DFT results

crystal	space group	functional	net magnetic moment [μB per atom]
alpha-yttrium disilicate	-	DFT (r2SCAN)	0.00
tetragonal SrSe3	P-42_1m	DFT (r2SCAN)	0.00